{"formula": "trigonal S₅SeZn₆", "sg": "P3m1", "xc": "B3PW91", "calculated electronic band gap [eV]": 3.06}